DFT results

* P substituting for Cu at the metastable form of the Σ5 (310)[001] symmetric tilt grain boundary in θ-CuAl2, most stable site, one solute atom per 0.91 nm²: r2SCAN distance from the P solute to the nearest Al atom 2.38 angstrom, Voronoi volume of the P solute 17.3 Å^3
* Sc-site P at the [001] symmetric tilt Σ5 (310) boundary in the L1₂ intermetallic Al$_{3}$Sc, lowest-energy site, one solute atom per 1.06 nm²: r2SCAN distance from the P solute to the nearest Al atom 2.40 angstrom, distance from the P solute to the nearest Sc atom 2.62 angstrom, Bader charge of solute P -2.38 e, Voronoi volume of the P solute 16.9 Å^3